Calculated properties

* 4H-SiC in P6_3mc, (P(Si)–H(i)) defect complex, at a hexagonal (h) Si lattice site, total spin moment 1 μB in the +1 charge state and 0 μB in the 0 charge state, a metastable rather than ground state in the +1 charge state: DFT (r2SCAN) (remark: one charge is never the lowest (negative U); the carrier changes its orbital on the way; such barriers missed their lab check, and real ones can be far lower) classical barrier to electron trapping by the defect in charge state +1, from configuration-coordinate curves 1.89 eV, electron capture barrier from Marcus theory (initial charge state +1) 1.04 eV, classical activation energy for hole capture at charge 0, from the CC diagram 0.07 eV, Marcus barrier for valence-band hole capture by the 0 charge state 0.05 eV
* monoclinic HfO2 in P2_1/c, Ru(Hf), M_tot = 3 μ_B at q = +1, M_tot = 2 μ_B at q = 0: HISS (remark: the host also self-traps holes; such barriers missed their lab check, and real ones can be far lower) classical activation energy for hole capture at charge 0, from the CC diagram 0.44 eV, Marcus barrier for valence-band hole capture by the 0 charge state 0.36 eV
* diamond cubic Si in Fd-3m, Sn on Si's site next to interstitial H, net spin 0 μB at charge +1 and 1 μB at charge 0, in a metastable form at charge 0: HISS (remark: one charge is never the lowest (negative U); from an extrapolated curve; such barriers missed their lab check, and real ones can be far lower) classical barrier to electron trapping by the defect in charge state +1, from configuration-coordinate curves 0.02 eV
* monoclinic ZrO2 in P2_1/c, Re(Zr), M_tot = 3 μ_B at q = 0, M_tot = 2 μ_B at q = -1: DFT (r2SCAN) (remark: from an extrapolated curve; such barriers missed their lab check, and real ones can be far lower) classical barrier to electron trapping by the defect in charge state 0, from configuration-coordinate curves 0.05 eV, electron capture barrier from Marcus theory (initial charge state 0) 0.05 eV
* C in Fd-3m, Ru on C's site, net spin 0 μB at charge 0 and 1 μB at charge -1: DFT (r2SCAN) (remark: one charge would lose its carrier to a band; the carrier changes its orbital on the way; such barriers missed their lab check, and real ones can be far lower) classical barrier to electron trapping by the defect in charge state 0, from configuration-coordinate curves 0.08 eV, electron capture barrier from Marcus theory (initial charge state 0) 0.08 eV
* beta-Ga2O3 in C2/m, vacancy of Ga, on the Ga site with 4 O neighbours at a mean 1.84 Å, net spin 2 μB at charge -1 and 1 μB at charge -2, in a metastable form at charge -2: hybrid DFT (HSE06) (remark: one charge is never the lowest (negative U); the carrier changes its orbital on the way; from an extrapolated curve; such barriers missed their lab check, and real ones can be far lower) classical barrier to electron trapping by the defect in charge state -1, from configuration-coordinate curves 0.09 eV
* GaN, (Sc(Ga)–V(Ga)) defect complex, M_tot = 1 μ_B at q = -2, M_tot = 0 μ_B at q = -3: DFT (r2SCAN) (remark: such barriers missed their lab check, and real ones can be far lower) classical barrier to electron trapping by the defect in charge state -2, from configuration-coordinate curves 0.01 eV, electron capture barrier from Marcus theory (initial charge state -2) 0.04 eV
* ZnGaInO4 in P2/m, V(Zn), cation-ordered cell, M = 1 μB at charge -1, M = 0 μB at charge -2: HISS (remark: one charge is never the lowest (negative U); from an extrapolated curve; such barriers missed their lab check, and real ones can be far lower) classical activation energy for hole capture at charge -2, from the CC diagram 0.06 eV
* beta-Si3N4, Ge(N), N site in a shell of 3 Si, mean radius 1.74 Å, charge states 0 and -1 with net moments of 1 μB and 0 μB respectively, the 0 state being metastable: DFT (r2SCAN) (remark: one charge is never the lowest (negative U); it has rearranged away from the named sites; one vibration describes it poorly; such barriers missed their lab check, and real ones can be far lower) classical barrier to electron trapping by the defect in charge state 0, from configuration-coordinate curves 1.28 eV, electron capture barrier from Marcus theory (initial charge state 0) 0.89 eV